near-interface Ga dangling bond with three N back-bonds at SiO2 on both polar faces of GaN, 0.7 Å into the GaN from interface 1, the Ga face, (0001), of GaN against SiO2, total charge 0, reaction: among the atoms of Ga-H + H′2, a step that breaks Ga-O, Ga-H and H-H and forms Ga-H and H-H; HSE06 hybrid DFT (remark: one path at one site in one model; a more direct path may be much lower; not checked against measurements); energy of the transition state relative to the neutral passivated site alone and H2 in the gas 0.93 eV